| crystal | system | method | harmonic vibrational frequency (64-site supercell, single k-point) [cm-1] |
|---|---|---|---|
| elemental silicon | Sb_Si-C_i associate, charge +1, Cs symmetry, local vibrational mode: the highest of 3 | HSE06 at r2SCAN's lattice | 1012 |